DFT results

GeO$_2$ (I4/m) by PBEsol → electron effective mass m* 0.32 mₑ
NiCrSb2 (P63/mmc), on the lattice of NiWSb2 by BEEF-vdW → total magnetic moment per atom 0.73 μ_B/atom
Sc4LiCu2Zn (R-3m) by PET-MAD-S 1.6 (machine-learned potential) → mean atomic volume 17.7 Å³/atom
PbGe$_3$O$_8$ (C2/m), +0.8% strain applied along the [010] axis by PBEsol (remark: doubtful: the gap is so narrow that the bands may be inverted) → orientationally averaged effective hole mass (harmonic average) 1.524 mₑ
In4NPBi2 (P3m1) by TASK → DOS near E$_F$ (about ±0.2 eV) 0.354 states/eV per atom
Cd$_2$Ge$_3$O$_8$ (C2/m) by RS-DDH → calculated band gap 4.14 eV
InAlPSb (P-4m2) by HSE06 → calculated band gap 0.81 eV
Mg$_2$LaBiO$_6$ (R3) by r2SCAN → shear modulus (VRH average) 63.40 GPa, Young's modulus (Voigt–Reuss–Hill average) 160.8 GPa, C11 230.7 GPa, C12 96.89 GPa, C13 62.02 GPa